First-principles data

We ran r2SCAN+rVV10 on Cu(OH)Cl [No. 14] and found that its largest atomic moment is 0.65 μB, its magnetisation is 0.00 T and its lead of parallel spins over the best other order is -17 meV per magnetic atom. When TlV₂O₅ [No. 59] is calculated with DFT (r2SCAN), the largest atomic moment is 0.37 μB, the magnetisation is 0.00 T and the lead of parallel spins over the best other order is -6 meV per magnetic atom. When Li7Co3O10 [C2/m] is calculated with r2SCAN+U (remark: the magnetic order is undecided), the largest atomic moment is 0.94 μB, the magnetisation is 0.29 T, the size of the spin polarisation at Fermi level is 100 % and the lead of parallel spins over the best other order is 2 meV per magnetic atom. We ran DFT (PBEsol) on VCrAs₂ [No. 31] and found that its largest atomic moment is 0.82 μB, its magnetisation is 0.00 T, its size of the spin polarisation at Fermi level is 0.0 % and its lead of parallel spins over the best other order is -8 meV per magnetic atom. We ran DFT (r2SCAN) on Ba₃Fe₃O₈ [No. 164] (remark: the magnetic order is undecided) and found that its largest atomic moment is 3.75 μB, its magnetisation is 0.22 T, its size of the spin polarisation at Fermi level is 100 % and its lead of parallel spins over the best other order is -190 meV per magnetic atom. We ran DFT (r2SCAN) on Na3V5O12 [C2/c] (remark: the magnetic order is undecided) and found that its largest atomic moment is 1.34 μB, its magnetisation is 0.17 T and its lead of parallel spins over the best other order is 0.0 meV per magnetic atom. We ran r2SCAN+U+rVV10 on Ag2MnI4 [I-42m] and found that its largest atomic moment is 4.52 μB, its magnetisation is 0.00 T and its lead of parallel spins over the best other order is -1 meV per magnetic atom. When K₅Co₂S₆ [No. 12] is calculated with DFT (PBE), the largest atomic moment is 1.99 μB, the magnetisation is 0.00 T, the size of the spin polarisation at Fermi level is 0.0 % and the lead of parallel spins over the best other order is -91 meV per magnetic atom. We ran DFT (r2SCAN) on Sc₂Zr₃Ge₃B [No. 193] (remark: the magnetic order is undecided) and found that its largest atomic moment is 0.19 μB, its magnetisation is 0.00 T, its size of the spin polarisation at Fermi level is 0.0 % and its lead of parallel spins over the best other order is -3 meV per magnetic atom. When CoFe₅O₈ [No. 12] is calculated with hybrid DFT (HSE06), the largest atomic moment is 3.99 μB, the magnetisation is 0.55 T and the lead of parallel spins over the best other order is -191 meV per magnetic atom. We ran DFT (r2SCAN) on V₂Ru₄SiAs [No. 123] and found that its largest atomic moment is 1.68 μB, its magnetisation is 0.00 T, its size of the spin polarisation at Fermi level is 0.0 % and its lead of parallel spins over the best other order is -15 meV per magnetic atom. When Na3Co3Te2O12 [P-1] is calculated with r2SCAN+rVV10 (remark: the magnetic order is undecided), the largest atomic moment is 2.89 μB, the magnetisation is 0.22 T and the lead of parallel spins over the best other order is 0.0 meV per magnetic atom. We ran DFT (r2SCAN) on Zr₂WNi₉ [No. 115] and found that its largest atomic moment is 0.65 μB, its magnetisation is 0.23 T, its size of the spin polarisation at Fermi level is 7 % and its lead of parallel spins over the best other order is 87 meV per magnetic atom. When LiCo₂Se₂ [No. 63] is calculated with DFT (r2SCAN), the largest atomic moment is 1.95 μB, the magnetisation is 0.00 T, the size of the spin polarisation at Fermi level is 0.0 % and the lead of parallel spins over the best other order is -34.1 meV per magnetic atom. When GdPtAs [P63/mmc] is calculated with DFT (r2SCAN), the largest atomic moment is 7.06 μB, the magnetisation is 1.34 T, the size of the spin polarisation at Fermi level is 34 % and the lead of parallel spins over the best other order is 8 meV per magnetic atom. When NaCaMo₂O₆ [No. 26] is calculated with DFT (r2SCAN), the largest atomic moment is 0.35 μB, the magnetisation is 0.00 T, the size of the spin polarisation at Fermi level is 0.0 % and the lead of parallel spins over the best other order is -13 meV per magnetic atom. When Li2CoFeO4 [I-4m2] is calculated with DFT (r2SCAN), the largest atomic moment is 3.80 μB, the magnetisation is 0.00 T and the lead of parallel spins over the best other order is -74 meV per magnetic atom. When OsO₂ [No. 14] is calculated with DFT (r2SCAN), the largest atomic moment is 0.32 μB, the magnetisation is 0.00 T, the size of the spin polarisation at Fermi level is 0.0 % and the lead of parallel spins over the best other order is -13.9 meV per magnetic atom. When RbAgBr3 [P21/c] is calculated with DFT (r2SCAN), the largest atomic moment is 0.27 μB, the magnetisation is 0.00 T and the lead of parallel spins over the best other order is -24 meV per magnetic atom. We ran r2SCAN+rVV10 on K₂Mn₃S₄ [No. 13] and found that its largest atomic moment is 4.05 μB, its magnetisation is 0.00 T and its lead of parallel spins over the best other order is -334 meV per magnetic atom. When La2Co3Si3 [P4/nmm] is calculated with DFT (r2SCAN), the largest atomic moment is 0.65 μB, the magnetisation is 0.14 T, the size of the spin polarisation at Fermi level is 17 % and the lead of parallel spins over the best other order is 0.0 meV per magnetic atom. When MnPa₂O₆ [No. 15] is calculated with DFT (r2SCAN) (remark: the magnetic order is undecided), the largest atomic moment is 4.07 μB, the magnetisation is 0.00 T and the lead of parallel spins over the best other order is 0.0 meV per magnetic atom. We ran DFT (r2SCAN) on GdIr [No. 63] (remark: the magnetic order is undecided) and found that its largest atomic moment is 7.06 μB, its magnetisation is 0.00 T, its size of the spin polarisation at Fermi level is 0.0 % and its lead of parallel spins over the best other order is -3 meV per magnetic atom. When CoCrO₄ [No. 63] is calculated with r2SCAN+U, the largest atomic moment is 2.58 μB, the magnetisation is 0.00 T and the lead of parallel spins over the best other order is -6 meV per magnetic atom. When gillespite I (BaFeSi₄O₁₀) is calculated with r2SCAN+U (remark: the magnetic order is undecided), the largest atomic moment is 3.45 μB and the magnetisation is 0.20 T. We ran r2SCAN+U on VBr₄ [No. 215] and found that its largest atomic moment is 1.00 μB, its magnetisation is 0.00 T and its lead of parallel spins over the best other order is -1 meV per magnetic atom. When LiMn2F6 [C2/c] is calculated with DFT (r2SCAN), the largest atomic moment is 4.09 μB, the magnetisation is 0.00 T and the lead of parallel spins over the best other order is -4 meV per magnetic atom. We ran DFT (r2SCAN) on Ac₂MnTcO₆ [No. 51] and found that its largest atomic moment is 3.94 μB, its magnetisation is 0.00 T and its lead of parallel spins over the best other order is -70 meV per magnetic atom. We ran PBE+U on Na2NiOsO6 [P21/c] and found that its largest atomic moment is 1.72 μB, its magnetisation is 0.00 T and its lead of parallel spins over the best other order is -18 meV per magnetic atom. We ran DFT (PBE) on Gd2CO [I41/amd] and found that its largest atomic moment is 6.86 μB, its magnetisation is 2.54 T, its size of the spin polarisation at Fermi level is 50 % and its lead of parallel spins over the best other order is 1 meV per magnetic atom. We ran DFT (r2SCAN) on MnNi₃P₂ [No. 224] and found that its largest atomic moment is 2.63 μB, its magnetisation is 0.00 T, its size of the spin polarisation at Fermi level is 0.0 % and its lead of parallel spins over the best other order is -109 meV per magnetic atom. We ran DFT (r2SCAN) on InVF₃ [No. 148] and found that its largest atomic moment is 2.21 μB, its magnetisation is 0.00 T and its lead of parallel spins over the best other order is -84 meV per magnetic atom.